Simulation summary

- Ni3Ga2Sb2 in No. 12: MACE-MPA-0 (machine-learned potential) shear modulus (Hill average) 28.77 GPa, Young's modulus (Hill average) 76.24 GPa
- Sb4SSe2Te3 in Cm: PET-OMat-S+D3(BJ) (machine-learned potential) shear modulus (Hill average) 18.51 GPa, Young's modulus (Hill average) 47.06 GPa, Poisson's ratio (Hill average) 0.271
- Ga2AlAs2Sb in I-4m2: PET-OMat-S+D3(BJ) (machine-learned potential) shear modulus (Hill average) 34.61 GPa, Young's modulus (Hill average) 87.56 GPa, elastic constant C11 115.3 GPa, elastic constant C12 26.37 GPa, elastic constant C13 46.77 GPa, elastic constant C33 88.83 GPa
- AlIn3P2AsSb in Pmm2: GGA-PBEsol shear modulus (Hill average) 29.56 GPa, Young's modulus (Hill average) 76.25 GPa, highest zone-centre vibration of the computed cell 383.0 cm⁻¹, energy of mixing from In4P2AsSb and Al4P2AsSb in the Pmm2 structure 7.433 meV/atom, Poisson's ratio (Hill average) 0.290, Vickers hardness (empirical estimate) 4.463 GPa
- A15 Nb3Al in Pm-3n: PET-OMat-S (machine-learned potential) shear modulus (Hill average) 29.58 GPa, Young's modulus (Hill average) 83.03 GPa, elastic constant C11 180.0 GPa, elastic constant C12 125.5 GPa, elastic constant C44 31.25 GPa, Poisson's ratio (Hill average) 0.404
- In3GaSb4 in P-43m: r²SCAN shear modulus (Hill average) 23.40 GPa, Young's modulus (Hill average) 59.25 GPa, elastic constant C11 63.79 GPa, elastic constant C12 31.38 GPa, elastic constant C44 29.94 GPa, highest zone-centre vibration of the computed cell 192.7 cm⁻¹
- FeCoPd2 in No. 47: EAM (force field) shear modulus (Hill average) 59.03 GPa, Young's modulus (Hill average) 160.1 GPa, Poisson's ratio (Hill average) 0.356, longitudinal speed of sound in a polycrystal 5.076 km/s, transverse speed of sound in a polycrystal 2.398 km/s, elastic Debye temperature 339.5 K
- In4Se3S in No. 6: MACE-MPA-0+D3(BJ) (machine-learned potential) shear modulus (Hill average) 17.05 GPa, Young's modulus (Hill average) 42.89 GPa, Poisson's ratio (Hill average) 0.258
- Mg3AsSb in No. 25: GGA-PBE shear modulus (Hill average) 22.46 GPa, Young's modulus (Hill average) 56.70 GPa
- Ga4Ta3NbO16 in No. 121: MACE-MPA-0 (machine-learned potential) shear modulus (Hill average) 56.71 GPa, Young's modulus (Hill average) 153.3 GPa, highest zone-centre vibration of the computed cell 901.5 cm⁻¹, energy of mixing from GaNbO4 and GaTaO4 in the I-4m2 structure 0.171 meV/atom
- Co3NiAl4 in No. 229: PET-OMat-S (machine-learned potential) shear modulus (Hill average) 79.04 GPa, Young's modulus (Hill average) 205.2 GPa, energy of mixing from CoAl and NiAl in the Pm-3m structure 11.24 meV/atom, Poisson's ratio (Hill average) 0.298, longitudinal speed of sound in a polycrystal 6.723 km/s, transverse speed of sound in a polycrystal 3.605 km/s
- Al7P3Sb2As2 in No. 1: PET-OMat-S (machine-learned potential) shear modulus (Hill average) 38.47 GPa, Young's modulus (Hill average) 96.71 GPa, highest zone-centre vibration of the computed cell 405.8 cm⁻¹, energy of mixing from Al7P3As4 and Al7P3Sb4 in the C2 structure 9.746 meV/atom
- SnTiSiO6 in P1: MACE-MPA-0 (machine-learned potential) shear modulus (Hill average) 14.27 GPa, Young's modulus (Hill average) 35.34 GPa, highest zone-centre vibration of the computed cell 917.6 cm⁻¹, energy of mixing from SnSi2O6 and SnTi2O6 in the C2 structure 6.857 meV/atom, Poisson's ratio (Hill average) 0.239, longitudinal speed of sound in a polycrystal 3.610 km/s
- Co3Ru in Pm-3m: PET-OMat-S (machine-learned potential) shear modulus (Hill average) 106.7 GPa, Young's modulus (Hill average) 242.9 GPa, highest zone-centre vibration of the computed cell 215.7 cm⁻¹, energy of mixing from Co and Ru in the Fm-3m structure 127.8 meV/atom, Poisson's ratio (Hill average) 0.138, longitudinal speed of sound in a polycrystal 5.039 km/s
- IrWO5 in No. 38: SevenNet-l3i5 (machine-learned potential) shear modulus (Hill average) 64.27 GPa, Young's modulus (Hill average) 173.4 GPa
- SrB4S7 in Pmn21: MACE-MPA-0 (machine-learned potential) shear modulus (Hill average) 41.70 GPa, Young's modulus (Hill average) 103.5 GPa, Poisson's ratio (Hill average) 0.241